First-principles data

With HSE06, we obtain for a Sn2SiGe3(100) slab (I-4m2) (slab thickness 6.3 Å, H-passivated) a calculated direct gap E_g,dir of 1.438 eV.
With PBEsol+D3(BJ), we obtain for Ga substituting for Ge (site 2 of 4) in SnGe5 (C2221) (1 in 20) a density of electronic states g(E) within roughly 0.4 eV on either side of the Fermi level of 0.156 states/eV per atom.
Calculations on Ni4ScMg (F-43m) with SCAN+rVV10 yield a density of electronic states g(E) within roughly 0.4 eV on either side of the Fermi level of 0.780 states/eV per atom.
Calculations on a MgBaH4(110) slab (Cmcm) (d_slab = 11.8 Å) with PBEsol+D3(BJ) (remark: doubtful: it includes the strain energy of another functional's geometry) yield an E_surf of 0.82 J m⁻².
With PBEsol, we obtain for ordered FrBr0.8I0.2 (Immm) a modulus of rigidity (Hill average) of 5.00 GPa, a VRH Young's modulus of 13.12 GPa, a VRH Poisson's ratio of 0.312, a polycrystalline longitudinal sound velocity of 1.901 km/s and an isotropic aggregate V_S of 0.994 km/s.
Calculations on C(N)^{0} (site 1 of 3) in MoNb5C3N3 (P3m1) (48-site supercell, all Δμ = 0 relative to the elemental phases) with HSE06 (remark: doubtful: it includes the strain energy of another functional's geometry) yield an E_f of 1.59 eV.
With r²SCAN+rVV10, we obtain for a 2D form of MnS2O6F2 (P-3) (N = 3 layers) (remark: doubtful) a CBM effective mass of 8.01 m₀.
Calculations on an ordered Mg0.25Cd0.75Te(010) slab (Cm) (d_slab = 11.5 Å) with PBEsol yield an E_surf of 0.26 J m⁻².
With PBEsol+SOC, we obtain for a NiV(001) slab (P4/nmm) (d_slab = 10.8 Å) a total magnetic moment per atom of 0.40 μ_B/atom.
Experimentally, undoped WO3 (P21/c) has a band gap of 2.6 eV. With PBEsol, we obtain for In substituting for W (site 2 of 2) in monoclinic WO3 (P21/c) (1 in 8) a calculated widest band gap in the vicinity of the Fermi level of 1.498 eV and a calculated E_gap (HOMO-LUMO) of 0.000 eV.
Calculations on Pt(Si)^{0} (6-fold site) in Pt4ScMgSi2 (Amm2) (supercell of 24 atoms) with PBEsol yield a density of electronic states g(E) within roughly 0.4 eV on either side of the Fermi level of 0.395 states/eV per atom.
With r²SCAN, we obtain for V(N)^{0} in W2N (P6_3/mmc) (supercell of 24 atoms) an average outward displacement of the defect's nearest neighbors of -0.013 Å and a maximum host-atom displacement of 0.025 Å.